Simulation summary

WC predicts that HgMg3S3Se (11-20) (P3m1) (4.1 Å thick film) has an E_vac − E_VBM of 5.93 eV. GGA-PBEsol predicts that NaAuSe (11-20) (P63/mmc) (8.8 Å thick film) has an average nearest-neighbor distance ⟨d_NN⟩ of 2.595 Å, an extent of the slab's atomic coordinates along the surface normal of 7.237 Å and a minimum interatomic distance of 2.426 Å. HSE06@PBE gives a sheet of ZnI2 (zinc(II) iodide) (P42/nmc) (1 ML) an E_vac − E_VBM of 6.63 eV. BLYP gives the (010) surface of SnGeSTe (Cm) (4.2 Å film) an E_vac − E_VBM of 4.62 eV. DFT-LDA predicts that the Sb_S defect (site 3 of 3) in Mo4S3Se5 (P3m1) (1 of 9 replaced) (remark: doubtful: it includes the strain energy of another functional's geometry) has a substitution energy E_sub of 2.29 eV. GGA-PBE predicts that PtNiSi2 (0 1 0) (Pmc21) (17.4 Å thick film) has a vacuum work function of 4.68 eV. GGA-PBEsol gives the K_Sr defect in tetragonal strontium disilicide (1 of 10 replaced) a substitution energy E_sub of 1.90 eV. SevenNet-l3i5 (machine-learned potential) gives HfZrTi2N4 (I4/mmm) a cell volume per atom of 10.9 Å³/atom. GGA-PBE predicts that HfZrGe2O8 (I-4) has an enthalpy of formation of -2.58 eV/atom. HSE gives Ge2Se3S (P1) a calculated E_g of 2.58 eV. GGA-PBEsol gives a (0 0 1) slab of Na4SnS4 (sodium orthothiostannate) (P-421c) (13.9 Å thick film) a calculated minimum direct energy gap of 2.064 eV. DFT-LDA gives a (10-10) slab of MgS (magnesium monosulfide) (P63mc) (10.3 Å thick film) an E_vac − E_VBM of 6.26 eV.